First-principles data

formula, space group, system, method, surface energy per unit area [J/m^2]
KGeF3(010) surface, "P2_1/m, no. 11", 11.2 Å thick layer, r²SCAN, 0.24